Simulation summary

MgMn₂HgSTe₃ [No. 6]; LDA (remark: not the ground state); magnetization M: 1.24 μ_B/atom